Simulation summary

| formula | symmetry | theory | remark | volume [Å³/atom] |
|---|---|---|---|---|
| CoRuTa2 | P4/mmm, #123 | GGA-PBE | not the ground state | 15.3 |